DFT results

At the r2SCAN meta-GGA level, Co at the Σ3 (111)[1-10] symmetric tilt grain boundary (coherent twin) in fcc Cu (substituting for Cu, 3.01 solute atoms per nm²) (remark: the solute's site lies off the boundary plane) shows a smallest distance between an cobalt atom and any copper atom of 2.53 angstrom, a QTAIM (Bader) atomic charge of the Co solute of 0.19 e, a solute-induced expansion normal to the boundary (relative to the clean boundary) of 0.01 angstrom and a magnetic moment of the Co solute of 1.84 μ_B.